Compound & Space group & Functional & Remark & Net magnetic moment [μB/atom] & lab value \\
\hline
AlLaLi & Imma & r2SCAN meta-GGA & - & 0.1 & - \\
HgAgLuF6 & P-6 & HSE06 hybrid DFT & - & 0.0 & - \\
ordered K0.5Li0.5OsO3 & R3 & r2SCAN meta-GGA & - & 0.0 & - \\
Ga2SO2(SO4)2F2 & Cm & r2SCAN+rVV10 & - & 0.0 & - \\
ArCsZnCl3 & Cc & r2SCAN meta-GGA & - & 0.0 & - \\
ScYLi2O4 & I-4m2 & r2SCAN meta-GGA & - & 0.0 & - \\
PbSbO2Cl & Cmcm & r2SCAN meta-GGA & - & 0.0 & - \\
tetragonal spinel V2CoO4 & - & r2SCAN+U+rVV10 & - & 0.1 & V2CoO4 (spinel, Fd-3m): saturation moment per atom 0.19 μB (4.2 K) \\
TlSBr7 & R3m & r2SCAN+rVV10 & - & 0.0 & - \\
Li2SrAs2 & P4/mmm & r2SCAN+rVV10 & - & 0.0 & - \\
Ti2O & P-31m & r2SCAN meta-GGA & - & 0.0 & - \\
La3PI3 & P-31m & r2SCAN+rVV10 & - & 0.0 & - \\
BiAgK2 & Cmcm & HSE06 hybrid DFT & - & 0.0 & - \\
Eu2H3S3Cl & Pm & r2SCAN meta-GGA & - & 1.6 & - \\
ZnP2N4 & I-42d & r2SCAN meta-GGA & - & 0.0 & - \\
CoAlO2(OH)2 & P21/m & r2SCAN+rVV10 & - & 0.0 & - \\
tetragonal lanthanum oxyfluoride & P4/nmm & r2SCAN+rVV10 & - & 0.0 & - \\
CoFeS2 & Pccm & r2SCAN+rVV10 & - & 0.0 & - \\
FeNiLiF6 & Cm & DFT (PBE) & - & 0.0 & - \\
V3OS & Cmcm & DFT (PBE) & - & 0.0 & - \\
Sc3Li2NaF12 & P3 & r2SCAN meta-GGA & - & 0.0 & - \\
Mn2NiCl6 & Pnnm & r2SCAN+U+rVV10 & - & 0.0 & - \\
ReNi2Sr6O12 & P1 & r2SCAN+U & the magnetic order is undecided & 0.0 & - \\
CoMnBaP2 & P4/nmm & r2SCAN meta-GGA & - & 0.0 & - \\
LiLa2TaO6 & P21/c & DFT (PBE) & - & 0.0 & - \\
VKO2 & Pna21 & r2SCAN meta-GGA & - & 0.5 & - \\
KI2 & I4/mmm & r2SCAN+rVV10 & - & 0.0 & - \\
FePdC2N2 & R-3m & r2SCAN meta-GGA & - & 0.0 & - \\
CoNa2O3 & Cmc21 & DFT (PBE) & - & 0.0 & - \\
VTcCl6 & P31m & r2SCAN+U & - & 0.0 & - \\
Sc2PtCaO5 & Cmcm & r2SCAN meta-GGA & - & 0.0 & - \\
Be4CoC & Cmcm & DFT (PBE) & - & 0.1 & - \\